When Tl2LaBr5 (Pnma) is calculated with DFT-HSE06, the computed lowest direct bandgap is 3.86 eV.
When phenakite-type Be2GeO4 is calculated with DFT-HSE06, the computed lowest direct bandgap is 6.25 eV, the bandgap calculated with spin–orbit coupling (SOC) is 6.25 eV, the ρ is 3.90 g/cm³ and the decomposition energy (negative if stable) is -24 meV per atom. In the lab, it shows a density of 3.868 g/cm³ (R-3).
We ran DFT-HSE06 on Os3Al2Ge3 (P-4n2) and found that its computed lowest direct bandgap is 1.31 eV.
When GeAt2 (P-3m1) is calculated with r2SCAN+rVV10, the computed lowest direct bandgap is 1.48 eV.
When HfSn2O4 (P42/mbc) is calculated with DFT-HSE06, the computed lowest direct bandgap is 2.57 eV.
We ran DFT-HSE06 on Ge3Te5S (Cc) and found that its computed lowest direct bandgap is 1.48 eV.
When Ti3GeO8 (Cmmm) is calculated with r2SCANh, the computed lowest direct bandgap is 2.88 eV, the bandgap calculated with spin–orbit coupling (SOC) is 2.88 eV, the ρ is 4.74 g/cm³ and the decomposition energy (negative if stable) is 34 meV per atom.
We ran DFT-HSE06 on ordered Tl2Cd0.75Zn2.25Te4 (P2) and found that its computed lowest direct bandgap is 1.30 eV.
When SrCdInSbO6 (R3) is calculated with DFT-HSE06, the computed lowest direct bandgap is 3.36 eV, the bandgap calculated with spin–orbit coupling (SOC) is 3.31 eV, the ρ is 6.37 g/cm³ and the decomposition energy (negative if stable) is 36 meV per atom.
We ran DFT-HSE06 on Ag3Cd3Ga11Te20 (R3) and found that its computed lowest direct bandgap is 1.83 eV.
When Sc4OsCl4 (C2/c) is calculated with r2SCAN+rVV10, the computed lowest direct bandgap is 0.87 eV.
When NaGaSn3 (Pnma) is calculated with HSE06+D3, the computed lowest direct bandgap is 0.33 eV, the ρ is 5.57 g/cm³ and the decomposition energy (negative if stable) is 23 meV per atom.